DFT results

Ca2CuPdN2 (Pmmm) by DFT (r2SCAN) (remark: metallic, and in good metals electrons carry most of the heat) => B/G 2.07, longitudinal elastic wave velocity (v_l) 5.93 km s⁻¹, transverse acoustic velocity 3.21 km s⁻¹, mean sound speed 3.59 km s⁻¹, Debye temperature θ_D 425 K, minimum lattice contribution to the thermal conductivity 1.1 W/mK
HoPS4 (I41/acd) by DFT (r2SCAN) => B/G 1.78, longitudinal elastic wave velocity (v_l) 4.52 km s⁻¹, transverse acoustic velocity 2.56 km s⁻¹, mean sound speed 2.85 km s⁻¹, Debye temperature θ_D 300 K, minimum lattice contribution to the thermal conductivity 0.67 W/mK
Sc4Ru3Pt (R-3m) by DFT (r2SCAN) (remark: metallic, and in good metals electrons carry most of the heat) => B/G 2.25, longitudinal elastic wave velocity (v_l) 5.38 km s⁻¹, transverse acoustic velocity 2.84 km s⁻¹, mean sound speed 3.18 km s⁻¹, Debye temperature θ_D 372 K, minimum lattice contribution to the thermal conductivity 0.95 W/mK
ordered Sc3.5In1.5N (Cmmm) by DFT (r2SCAN) (remark: metallic, and in good metals electrons carry most of the heat) => B/G 1.44, longitudinal elastic wave velocity (v_l) 6.06 km s⁻¹, transverse acoustic velocity 3.64 km s⁻¹, mean sound speed 4.03 km s⁻¹, Debye temperature θ_D 452 K, minimum lattice contribution to the thermal conductivity 1.1 W/mK
SrSn3Te4 (Cmmm) by r2SCAN+rVV10 => B/G 1.72, longitudinal elastic wave velocity (v_l) 3.61 km s⁻¹, transverse acoustic velocity 2.07 km s⁻¹, mean sound speed 2.29 km s⁻¹, Debye temperature θ_D 212 K, minimum lattice contribution to the thermal conductivity 0.42 W/mK
ordered Ta0.5Nb0.5B2 (Immm) by DFT (r2SCAN) (remark: metallic, and in good metals electrons carry most of the heat) => B/G 1.44, longitudinal elastic wave velocity (v_l) 7.86 km s⁻¹, transverse acoustic velocity 4.72 km s⁻¹, mean sound speed 5.22 km s⁻¹, Debye temperature θ_D 743 K, minimum lattice contribution to the thermal conductivity 2.2 W/mK
PdAuZn4 (C2/m) by DFT (r2SCAN) (remark: metallic, and in good metals electrons carry most of the heat) => B/G 4.91, longitudinal elastic wave velocity (v_l) 3.89 km s⁻¹, transverse acoustic velocity 1.56 km s⁻¹, mean sound speed 1.76 km s⁻¹, Debye temperature θ_D 215 K, minimum lattice contribution to the thermal conductivity 0.65 W/mK
TiCr2Pt9 (P4/mmm) by DFT (r2SCAN) (remark: metallic, and in good metals electrons carry most of the heat) => B/G 2.47, longitudinal elastic wave velocity (v_l) 4.60 km s⁻¹, transverse acoustic velocity 2.36 km s⁻¹, mean sound speed 2.64 km s⁻¹, Debye temperature θ_D 320 K, minimum lattice contribution to the thermal conductivity 0.86 W/mK
Sc3FeAl3Ge2 (P-62m) by DFT (r2SCAN) (remark: metallic, and in good metals electrons carry most of the heat) => B/G 1.23, longitudinal elastic wave velocity (v_l) 6.88 km s⁻¹, transverse acoustic velocity 4.29 km s⁻¹, mean sound speed 4.73 km s⁻¹, Debye temperature θ_D 548 K, minimum lattice contribution to the thermal conductivity 1.3 W/mK
C14H13NO4 (Pc) by r2SCAN+rVV10 => B/G 3.07, longitudinal elastic wave velocity (v_l) 3.67 km s⁻¹, transverse acoustic velocity 1.75 km s⁻¹, mean sound speed 1.97 km s⁻¹, Debye temperature θ_D 280 K, minimum lattice contribution to the thermal conductivity 0.92 W/mK
Sc7Ni2Te2 (Imm2) by DFT (r2SCAN) (remark: metallic, and in good metals electrons carry most of the heat) => B/G 1.96, longitudinal elastic wave velocity (v_l) 5.20 km s⁻¹, transverse acoustic velocity 2.86 km s⁻¹, mean sound speed 3.19 km s⁻¹, Debye temperature θ_D 341 K, minimum lattice contribution to the thermal conductivity 0.78 W/mK
Y2MnAl3 (P63/mmc) by DFT (r2SCAN) (remark: metallic, and in good metals electrons carry most of the heat) => B/G 1.23, longitudinal elastic wave velocity (v_l) 6.17 km s⁻¹, transverse acoustic velocity 3.86 km s⁻¹, mean sound speed 4.25 km s⁻¹, Debye temperature θ_D 465 K, minimum lattice contribution to the thermal conductivity 1.0 W/mK
Pt3Al5Si (C2/c) by DFT (r2SCAN) (remark: metallic, and in good metals electrons carry most of the heat) => B/G 3.47, longitudinal elastic wave velocity (v_l) 5.03 km s⁻¹, transverse acoustic velocity 2.29 km s⁻¹, mean sound speed 2.59 km s⁻¹, Debye temperature θ_D 300 K, minimum lattice contribution to the thermal conductivity 0.81 W/mK
Mn3CrO6 (R-3) by r2SCAN+U => B/G 2.05, longitudinal elastic wave velocity (v_l) 8.01 km s⁻¹, transverse acoustic velocity 4.35 km s⁻¹, mean sound speed 4.86 km s⁻¹, Debye temperature θ_D 665 K, minimum lattice contribution to the thermal conductivity 2.0 W/mK
MnHf4N5 (I4/m) by DFT (r2SCAN) (remark: metallic, and in good metals electrons carry most of the heat) => B/G 1.59, longitudinal elastic wave velocity (v_l) 6.27 km s⁻¹, transverse acoustic velocity 3.67 km s⁻¹, mean sound speed 4.07 km s⁻¹, Debye temperature θ_D 537 K, minimum lattice contribution to the thermal conductivity 1.5 W/mK
YSc4Zr (Amm2) by DFT (r2SCAN) (remark: metallic, and in good metals electrons carry most of the heat) => B/G 1.70, longitudinal elastic wave velocity (v_l) 5.15 km s⁻¹, transverse acoustic velocity 2.96 km s⁻¹, mean sound speed 3.29 km s⁻¹, Debye temperature θ_D 331 K, minimum lattice contribution to the thermal conductivity 0.71 W/mK